With DFT (PBE), we obtain for trigonal Ga₃NPAs (space group P3m1, trigonal) (biaxially strained by -1.2% in the (112̄0) plane) a volume per atom of 18.4 A^3/atom.

Calculations on KO3Br (space group R3m) (-3% biaxial strain in the (0001) plane, other dimensions held) with PBEsol+D3 (remark: doubtful: it relaxed to a cell whose proportions differ from the given one's by over 8%) yield a conduction-band effective mass of 0.47 m₀.

Calculations on half-Heusler VFeSb with DFT (r2SCAN) yield a lowest zone-center optical phonon frequency (negative if imaginary) of 226.8 1/cm.

With DFT (PBEsol), we obtain for orthorhombic ordered Ca₃AsCl₁.₅Br₁.₅ (space group Pmmm, orthorhombic) a conduction-band effective mass of 0.37 m₀.

With r2SCAN+D3(BJ), we obtain for rhombohedral LaAgSeTe (space group R3m, rhombohedral) (remark: doubtful: the cell's symmetry or starting geometry may have kept it from a lower structure) a computed band-gap energy of 1.87 eV.

With RPBE, we obtain for tetragonal C₃Si (space group P4̄m2, tetragonal) (+2% biaxial strain parallel to (001), zero out-of-plane strain) a total (electronic + ionic) dielectric constant of 8.8.

Calculations on Ge4SSe2Te (space group Pm) (-3% uniaxial strain along [010]) with PBE0@PBE yield a computed lowest direct bandgap of 1.991 eV.

With DFT (PBE), we obtain for monoclinic CsH₂SbO₄ (space group P2₁, monoclinic) (constrained to the CsH₂PO₄ lattice) (remark: without LO-TO splitting) a highest phonon wavenumber at q = 0 (without LO–TO splitting) of 2063 1/cm.

Calculations on tetragonal ZrCoAs (space group P4/nmm, tetragonal) with SevenNet-0 (machine-learned potential) yield an energy relative to the F4̄3m ordering of 425.9 meV atom⁻¹.

With PET-OMat-S (machine-learned potential), we obtain for Sn3C2Ge (space group Cm) a heat of formation of 0.68 eV per atom.

With DFT (PBE), we obtain for orthorhombic tridymite (SiO2) (space group C2221) (+1% biaxial strain in the (100) plane) (remark: doubtful) a harmonic average of the effective mass of holes over crystal directions of 2.286 m₀.

With DFT (PBEsol), we obtain for nitratine (NaNO₃) (biaxially strained by +1.2% in the (0001) plane) a lattice strain Δd/d_0 of the (0001) planes of -1.355 %.

With DFT (PBEsol), we obtain for hexagonal Mg₂Pt (space group P6₂22, hexagonal) (biaxially strained by +1% in the (101̄0) plane) a volume per atom of 18.9 A^3/atom.

With DFT (PBE), we obtain for a freestanding sheet of ReMoO₆ (constrained to the WMoO₆ lattice) (remark: doubtful) a WF of 6.08 eV.

Calculations on monoclinic Sn₄SOSeTe (space group Pm, monoclinic) with rVV10 yield a volume per atom of 28.1 A^3/atom.

With DFT-LDA, we obtain for rhombohedral Sn₂AsI (space group R3̄m, rhombohedral) (at a pressure of 1.5 GPa) a relative volume change of -2.943 %.